| formula | space group | case | theory | remark | result |
|---|---|---|---|---|---|
| ordered ZnS0.4Te0.6 (100) surface | I-4m2 | thickness t = 8.2 Å | r2SCAN+rVV10 | - | calculated bandgap 1.9 eV |
| PdAu6Sn | P-6m2 | neutral Pd-on-Au antisite (site 2 of 2), 24-atom cell | PBEsol | - | DOS within ~0.4 eV of EF 0.356 states/eV per atom |
| Fe8Co5Ni3 | P4mm | ruthenium-on-iron substitution (Ru_Fe) (site 8 of 8), 6.25% Ru-doped | r2SCAN+rVV10 | - | DOS within ~0.4 eV of EF 0.761 states/eV per atom; spin polarization P close to the Fermi level -64.57 %; net spin magnetisation per cell 69.8 μ_B; highest spin moment of any atom 3.182 μ_B |
| ordered GaP0.75Sb0.25 (100) surface | I-42m | thickness t = 5.6 Å | r2SCAN | doubtful: it includes the strain energy of another functional's geometry | E_surf 1.1 J/m² |